First-principles data

ZrS3 (No. 11), [001]–[010] shear strain: +6.75% by HSE06+D3 -> mean nearest-neighbour (NN) spacing 2.318 Å, smallest first-neighbour distance of zirconium 2.589 Å, longest center-to-vertex distance in the Zr coordination polyhedron 2.714 Å
SrPbCu2As2 (P-3m1), on the lattice of SrCaCu2As2 by r²SCAN -> mean nearest-neighbour (NN) spacing 2.666 Å, mean distance between the lead site and the 12 closest atoms 3.155 Å
Al3B2As5 (No. 44), in the Ga3B2As5 lattice by HSE06 -> mean nearest-neighbour (NN) spacing 2.203 Å, mean distance between the aluminum site and the 4 closest atoms 2.425 Å
Ti4Mn3Fe (No. 123), biaxially strained by +3% in the (100) plane, cell otherwise fixed by r²SCAN -> mean nearest-neighbour (NN) spacing 2.611 Å, smallest first-neighbour distance of manganese 2.607 Å, longest center-to-vertex distance in the Mn coordination polyhedron 2.620 Å
ZrRuAs (No. 157), in the ZrRuP lattice by r²SCAN -> mean nearest-neighbour (NN) spacing 2.549 Å, mean distance between the arsenic site and the 9 closest atoms 2.607 Å
FeCoNi2 (No. 44), in the RuCoNi2 lattice by PBEsol -> mean nearest-neighbour (NN) spacing 2.497 Å, mean distance between the iron site and the 12 closest atoms 2.517 Å
Mn4HgO5 (No. 87), in the Cd4HgO5 lattice by PBEsol -> mean nearest-neighbour (NN) spacing 2.032 Å, mean distance between the manganese site and the 6 closest atoms 2.336 Å
α-quartz SiO2 (No. 154), [11-20]–[0001] shear strain: +1.2% by HSE06 -> mean nearest-neighbour (NN) spacing 1.609 Å, smallest first-neighbour distance of oxygen 1.608 Å, longest center-to-vertex distance in the O coordination polyhedron 1.614 Å